Calculated properties

With HSE06 + Boltzmann transport with a constant mean free path, we obtain for MgAl$_{2}$ (I4$_{1}$/amd, #141) (r2SCAN structure) (remark: the same calculation in r2SCAN missed its lab check) a low-field Hall coefficient R$_{0}$ for H ∥ a at T = 295 K of 0.041 ×10⁻¹⁰ m³/C, an initial slope dρ_H/dB of the ordinary Hall resistivity at 295 K for B ∥ c (negative if electron-like) of -0.585 ×10⁻¹⁰ m³/C and an ordinary R$_{H}$ at 295 K (low-field limit, directional average, negative if electron-like) of -0.168 ×10⁻¹⁰ m³/C. Calculations on Sr$_{3}$Al$_{2}$Sn$_{2}$ (Immm, #71) (r2SCAN structure, axes a < b < c) with r²SCAN + Boltzmann transport with a constant relaxation time (remark: this method missed its lab check on Hall coefficients for a constant mean free path; a component's sign depends on the scattering that is assumed; so anisotropic that a polycrystal's value can lie far from the mean) yield a low-field Hall coefficient R$_{0}$ for H ∥ a at T = 295 K of 3.12 ×10⁻¹⁰ m³/C, a low-field ordinary Hall constant at 295 K for a field applied along the b direction (positive if hole-like) of 0.753 ×10⁻¹⁰ m³/C, an initial slope dρ_H/dB of the ordinary Hall resistivity at 295 K for B ∥ c (negative if electron-like) of 5.81 ×10⁻¹⁰ m³/C and an ordinary R$_{H}$ at 295 K (low-field limit, directional average, negative if electron-like) of 3.23 ×10⁻¹⁰ m³/C.